Calculated properties

At the r²SCAN level, a substitutional Re impurity at the Ga site (ReGa) in CuAu-type As₂GaIn (ordered model with indium and gallium on alternate (001) planes (actual alloy mostly disordered), defect charge 0) shows an average Bader charge of 4 As atoms 2.4 Å from the defect center of -0.57 e, an average Bader charge of 4 Ga atoms 4.1 Å from the defect center of 0.66 e and an average Bader charge of 7 In atoms 4.2 Å from the defect center of 0.69 e. At the r²SCAN level, a substitutional Te impurity at the As site complexed with a missing As atom (TeAs–VAs) in aluminum arsenide (charge 0, atom: As with 4 Al at 2.44 to 2.46 Å, 4.1 Å from the defect) (remark: leaves out electrons in basins with no nucleus) shows a ground-state Bader charge of As of -1.99 e and a Bader charge difference Δq of As (defective minus pristine crystal) of 0.00 e.